DFT results

formula  system  theory  remark  result
Be-doped wurtzite ZnO with Be on 25% of cation sites  (0001)-oriented film at -1% biaxial strain, single Zn36Be12O48 special quasirandom structure, monodomain  DFT (r2SCAN)  the same calculation in r2SCAN+rVV10 missed its lab check  piezoelectric strain coefficient d33,f of a clamped thin film, normal to the film plane 2.55 pm/V
gaseous CuI2  name: copper diiodide  ωB97M-V//ωB97X-D3(BJ)  not checked against measurements; the double hybrid and the other functionals disagree  EA (adiabatic) 4.18 eV
overlayer of NH on Si-terminated NbSi2(10-12)  1.53 nm² of surface per periodic cell  rev-vdW-DF2  not checked against measurements; the surface itself rearranges; lies above a mixture of thinner and denser layers in rev-vdW-DF2  adlayer formation energy per adsorbate at 11.7/nm², with gaseous NH3 and H2 as reference states -0.55 eV
one Al atom on free-standing graphene with a divacancy rebuilt as three pentagons and three heptagons  where it lands  r2SCAN+rVV10  -  Bader charge of Al 0.83 e; local magnetic moment on the Al atom from Hirshfeld partitioning 0.00 Bohr magnetons; total magnetic moment 0 Bohr magnetons; nearest-neighbour Al–C distance 2.31 Å
acetic acid adsorbed on bare bixbyite In2O3(111)  coverage 0.56 per nm², reacted: split into C2H3O2 (on In) and H (on O), 1 O-H bond opened  rev-vdW-DF2//r2SCAN+rVV10  other products may be lower  reactive adsorption energy relative to the gas-phase molecule (negative = exothermic) -2.27 eV
subsurface interstitial H under the Ru/Si-terminated CsCl-type RuSi(110) surface  1.4 H atoms/nm², lowest-energy site within 2.15 Å below the surface  rev-vdW-DF2  -  H height above the topmost atoms of the clean surface -0.49 Å; nearest H–Ru separation 1.84 Å; nearest H–Si separation 1.96 Å; Bader charge on H -0.27 e
a bilayer of α-In2Se3 (fourfold side down) on α-In2Se3 (fourfold side up) midway between AcBbA BcCaB and AcBbA CaAbC stacking  at +1% biaxial strain, sites lettered from the bottom, anions in capitals  rev-vdW-DF2  not checked against measurements; a layer's own planes slip at some shifts, so it may keep its form only by symmetry; sensitive to the choice of valence shells  ΔE relative to AcBbA BcCaB stacking 21.85 meV per unit cell; interlayer distance between facing atomic planes 3.155 Å
otherwise Cl-terminated Si(001)-(2×1)  reaction PCl3(g) → PCl2* + Cl* (dissociative adsorption) at the two atoms of one dimer (bare Si and bare Si), calculated in a cell of 2.36 square nanometers  r2SCAN+rVV10  not checked against measurements  energy change on reactant adsorption (adsorbed minus separated) -0.92 eV; relative energy of the product (non-interacting reactants taken as zero) -2.83 eV
aqueous reaction with reactants HF and SiF(GeH3)3 and products SiF2(GeH3)2 and GeH4  pure water as a continuum only, non-dissociated solutes at 1 mol/L  ωB97M-V/SMD//B3LYP-D4  checked against only a few measurements; the continuum hydrates HF too weakly  change in Gibbs energy on reaction at 25 °C -117.3 kJ/mol; electronic energy change of the reaction -107.8 kJ/mol
interstitial H in amorphous Ga-Zn oxide (Ga:Zn = 1:1)  162-atom sample no. 4, Fermi level at the conduction band minimum, against ½H2  DFT (r2SCAN)  a learned potential made the glass; not checked against measurements  lowest defect formation energy over all sites, charge state +1 -0.62 eV; formation energy E_f at the most favorable site for charge -1, with the -1 state restricted to the hydride 0.36 eV
hydroxylated m-ZrO2(-111) with 4.5 bridging OH/nm²  reaction O-H* + Si(nPr)(OMe)3 → O-Si(nPr)(OMe)2* + MeOH (Si(nPr)(OMe)3 = trimethoxy(propyl)silane), 1.33 nm² surface unit cell, gas-phase pressure of 10 Pa  transition-state theory on ωB97M-V//r2SCAN+rVV10  r2SCAN+rVV10 missed its lab check on sticking probabilities; includes a rearrangement of the surface  log10 of the net rate per site in s⁻¹ at 150 °C, for this reaction in the absence of competing ones 4.3; log10 of the net rate per site in s⁻¹ at 250 °C, for this reaction in the absence of competing ones 4.3; log10 of the net rate per site in s⁻¹ at 350 °C, for this reaction in the absence of competing ones 4.2; log10 of the net rate per site in s⁻¹ at 450 °C, for this reaction in the absence of competing ones 4.2
reaction Ru(EtCp)(dmpd)* → Ru(EtCp)* + dmpd* on Ru(0001) precovered with 1.3 (EtCp) per nm²  1.59 nm² cell, dmpd: 2,4-dimethylpentadienyl  rev-vdW-DF2  this method missed its lab check on clean surfaces' barriers; only an estimate, as no saddle converged; the clean surface's value is doubtful; it binds differently on the clean surface  difference in gas-referenced transition-state energy between the covered and clean surfaces (covered − clean) 1.79 eV
GaN (P63mc) with S on 2.08% of the N sites (9.2×10²⁰ cm⁻³)  periodic array of neutral dopants, at the undoped r2SCAN lattice, no spin-orbit coupling  TASK on r2SCAN geometries  the same calculation in HSE06 missed its lab check  optical bandgap increase with EF raised rigidly in the undoped host bands to give the same electron count 1.313 eV; electron optical mass (pristine host, rigid-band model, same carrier concentration) 0.406 m0; ħω_p (unscreened, undoped host in the RBA, equal electron density) 1.76 eV
the reaction CH3OH* → CH3* + OH* on Mo(110)  -  rev-vdW-DF2  this method missed its lab check; a lower path, on which other bonds change too, may exist  reaction barrier measured from the adsorbed reactant 1.03 eV; ETS relative to the gas-phase reactant 0.19 eV
dissociation step *CHC → *CH + *C on the (110) facet of RhAl terminated by both Al and Rh  -  rev-vdW-DF2  this method missed its lab check  reaction barrier measured from the adsorbed reactant 2.18 eV
AA-stacked bilayer MoS2 (parallel, AbA AbA)  compressive normal stress of 2 GPa across the layers, letters run bottom to top, capital letters denote anions  optB86b-vdW  not checked against measurements; sensitive to the choice of valence shells  ΔH relative to AbA BcB 132.26 meV per unit cell; interlayer distance between facing atomic planes 3.416 Å